First-principles data

r²SCAN predicts that Sn3 Sr2 Zn2 (space group Cmcm, orthorhombic) has a mean Sr Bader volume of 20.7 Å³, a mean Zn Bader volume of 19.9 Å³ and a mean Sn Bader volume of 35.7 Å³. r2SCAN+rVV10 predicts that Na6CdI8 (space group Fm-3m) has a mean Na Bader volume of 10.1 Å³, a mean Cd Bader volume of 19.1 Å³ and a mean I Bader volume of 53.5 Å³. r²SCAN gives Al1 La1 Si1 Y1 (space group Amm2, orthorhombic) a mean La Bader volume of 25.8 Å³, a mean Y Bader volume of 18.9 Å³, a mean Al Bader volume of 23.4 Å³ and a mean Si Bader volume of 34.4 Å³. r²SCAN gives Ru1 Tc1 Ti2 (space group Fm-3m, cubic) a mean Ti Bader volume of 9.3 Å³, a mean Tc Bader volume of 19.5 Å³ and a mean Ru Bader volume of 20.1 Å³. r²SCAN gives Be1 Pa2 Pt4 Si3 (space group P-4m2, tetragonal) a mean Pa Bader volume of 19.9 Å³, a mean Pt Bader volume of 23.2 Å³, a mean Be Bader volume of 2.9 Å³ and a mean Si Bader volume of 10.7 Å³. r²SCAN gives NiAl2 (space group I4/mcm) a mean Ni Bader volume of 22.2 Å³ and a mean Al Bader volume of 9.3 Å³. r2SCAN+rVV10 predicts that C<sub>32</sub>H<sub>16</sub>F<sub>12</sub>N<sub>6</sub>O<sub>4</sub>S<sub>8</sub>Zn (space group P-1, triclinic) has a mean Zn Bader volume of 8.7 Å³, a mean C Bader volume of 9.1 Å³, a mean O Bader volume of 15.5 Å³, a mean N Bader volume of 15.2 Å³, a mean H Bader volume of 6.0 Å³ and a mean S Bader volume of 24.8 Å³. r²SCAN gives ScHfTi2As2 (space group I4mm) a mean Sc Bader volume of 11.4 Å³, a mean Hf Bader volume of 17.1 Å³, a mean Ti Bader volume of 13.1 Å³ and a mean As Bader volume of 25.2 Å³. r²SCAN gives Au1 Pd5 Zn4 (space group P4/mmm, tetragonal) a mean Pd Bader volume of 16.3 Å³, a mean Au Bader volume of 17.8 Å³ and a mean Zn Bader volume of 11.1 Å³. r2SCAN+rVV10 predicts that Y3FeTe (space group P21/m) has a mean Y Bader volume of 21.4 Å³, a mean Fe Bader volume of 27.0 Å³ and a mean Te Bader volume of 39.5 Å³. r²SCAN gives Al14 Ga1 Mg1 (space group Amm2, orthorhombic) a mean Mg Bader volume of 5.7 Å³, a mean Ga Bader volume of 21.7 Å³ and a mean Al Bader volume of 16.7 Å³. r²SCAN gives As3 Ca2 Ni4 Pd1 (space group P-4m2, tetragonal) a mean Ca Bader volume of 12.8 Å³, a mean Ni Bader volume of 13.8 Å³, a mean Pd Bader volume of 18.6 Å³ and a mean As Bader volume of 20.4 Å³. r2SCAN+rVV10 predicts that In7S10 (space group R32) has a mean In Bader volume of 18.9 Å³ and a mean S Bader volume of 31.3 Å³. r²SCAN predicts that La2 N1 V1 Zn1 (space group P4/mmm, tetragonal) has a mean La Bader volume of 24.0 Å³, a mean V Bader volume of 19.0 Å³, a mean Zn Bader volume of 27.9 Å³ and a mean N Bader volume of 13.7 Å³. r²SCAN predicts that C1 Fe1 Sc1 (space group C2/m, monoclinic) has a mean Sc Bader volume of 10.0 Å³, a mean Fe Bader volume of 12.6 Å³ and a mean C Bader volume of 12.3 Å³. r²SCAN gives Pt1 Rh1 Sn2 (space group Pmc2<sub>1</sub>, orthorhombic) a mean Rh Bader volume of 19.0 Å³, a mean Pt Bader volume of 22.0 Å³ and a mean Sn Bader volume of 17.9 Å³.